Computed values

Compound; Symmetry; Functional; Result
Yb₂Cu(SO₄)₂(TeO₃)₂; #2; r2SCAN; "band gap pressure coefficient -39.5 meV/GPa; calculated change in band gap per unit volumetric strain 1.72 eV; calculated slope of the minimum direct gap vs. ln(V/V0) 1.72 eV; d ln M/d ln V 0.02; bulk modulus −V(∂P/∂V) 43.5 GPa"
Li₂Ba₂CeO₅; #12; r2SCAN; "band gap pressure coefficient -13.6 meV/GPa; calculated change in band gap per unit volumetric strain 1.08 eV; calculated slope of the minimum direct gap vs. ln(V/V0) -0.62 eV; bulk modulus −V(∂P/∂V) 79.6 GPa"
CuMgTi(PO₄)₃; #161; r2SCAN; "band gap pressure coefficient 28.2 meV/GPa; calculated change in band gap per unit volumetric strain -3.83 eV; calculated slope of the minimum direct gap vs. ln(V/V0) -3.94 eV; d ln M/d ln V -0.14; bulk modulus −V(∂P/∂V) 136 GPa"
Nb₃O₇F; #65; r2SCAN; "band gap pressure coefficient 9.5 meV/GPa; calculated change in band gap per unit volumetric strain -2.23 eV; calculated slope of the minimum direct gap vs. ln(V/V0) -3.26 eV; bulk modulus −V(∂P/∂V) 235 GPa"
Ca₄HfN₄; #2; r2SCAN; "band gap pressure coefficient 25.7 meV/GPa; calculated change in band gap per unit volumetric strain -2.41 eV; calculated slope of the minimum direct gap vs. ln(V/V0) -1.99 eV; bulk modulus −V(∂P/∂V) 94.0 GPa"
NaYbSiO₄; #62; r2SCAN; "band gap pressure coefficient 12.6 meV/GPa; calculated change in band gap per unit volumetric strain -1.38 eV; calculated slope of the minimum direct gap vs. ln(V/V0) -1.38 eV; d ln M/d ln V 0.01; bulk modulus −V(∂P/∂V) 110 GPa"
VRhP; Pnma; r2SCAN; "band gap pressure coefficient -1.3 meV/GPa; calculated change in band gap per unit volumetric strain 0.27 eV; d ln M/d ln V 1.87; bulk modulus −V(∂P/∂V) 200 GPa"
AgIn(SO4)2; R-3; r2SCAN; "band gap pressure coefficient 25.1 meV/GPa; calculated change in band gap per unit volumetric strain -1.02 eV; calculated slope of the minimum direct gap vs. ln(V/V0) -1.02 eV; bulk modulus −V(∂P/∂V) 40.7 GPa"
calcium hexafluoroarsenate; #122; r2SCAN; "band gap pressure coefficient 23.7 meV/GPa; calculated change in band gap per unit volumetric strain -0.27 eV; calculated slope of the minimum direct gap vs. ln(V/V0) -0.35 eV; bulk modulus −V(∂P/∂V) 11.3 GPa"
nickel stannate; #161; r2SCAN+U; "band gap pressure coefficient 20.9 meV/GPa; calculated change in band gap per unit volumetric strain -4.05 eV; calculated slope of the minimum direct gap vs. ln(V/V0) -4.28 eV; d ln M/d ln V 0.08; bulk modulus −V(∂P/∂V) 194 GPa"
RbK₂TcO₄; #121; r2SCAN; "band gap pressure coefficient 17.7 meV/GPa; calculated change in band gap per unit volumetric strain -0.54 eV; calculated slope of the minimum direct gap vs. ln(V/V0) -0.79 eV; bulk modulus −V(∂P/∂V) 30.5 GPa"
Ba₂Sr₂P₂O; #139; r2SCAN+rVV10; "band gap pressure coefficient -40.9 meV/GPa; calculated change in band gap per unit volumetric strain 2.12 eV; calculated slope of the minimum direct gap vs. ln(V/V0) 2.12 eV; bulk modulus −V(∂P/∂V) 51.8 GPa"
BiInS; #62; r2SCAN+rVV10; "band gap pressure coefficient -15.1 meV/GPa; calculated change in band gap per unit volumetric strain 0.43 eV; calculated slope of the minimum direct gap vs. ln(V/V0) -1.10 eV; bulk modulus −V(∂P/∂V) 28.8 GPa"
CaAu₂SnS₄; #23; r2SCAN+rVV10; "band gap pressure coefficient -172 meV/GPa; calculated change in band gap per unit volumetric strain 4.69 eV; calculated slope of the minimum direct gap vs. ln(V/V0) 3.69 eV; bulk modulus −V(∂P/∂V) 27.2 GPa"
CaNbO₃; #2; r2SCAN; "band gap pressure coefficient -18.4 meV/GPa; calculated change in band gap per unit volumetric strain 2.50 eV; calculated slope of the minimum direct gap vs. ln(V/V0) 2.50 eV; bulk modulus −V(∂P/∂V) 136 GPa"
Ba7Mn(BO3)6; R-3; r2SCAN+U; "band gap pressure coefficient 52.7 meV/GPa; calculated change in band gap per unit volumetric strain -3.67 eV; calculated slope of the minimum direct gap vs. ln(V/V0) -3.70 eV; d ln M/d ln V 0.56; bulk modulus −V(∂P/∂V) 69.6 GPa"